DFT results

1. WRu$_{2}$Zn (space group Fm-3m, #225), P = 7.5 GPa: r2SCAN lowest optical phonon frequency at Γ (imaginary shown as negative) 151.3 1/cm
2. Ti$_{6}$Al$_{3}$C$_{2}$N (space group Cm, #8), +2.4% (010) biaxial strain: r2SCAN lowest optical phonon frequency at Γ (imaginary shown as negative) 155.4 1/cm
3. Sn$_{3}$GeS$_{2}$Se$_{6}$ (space group P3m1, #156), under biaxial strain of +1.6% in the (0001) plane, other dimensions fixed: rVV10 lowest optical phonon frequency at Γ (imaginary shown as negative) 14.67 1/cm
4. Pd$_{5}$AuAg$_{2}$ (space group P2/m, #10): PET-OMat-S (machine-learned potential) lowest optical phonon frequency at Γ (imaginary shown as negative) 56.88 1/cm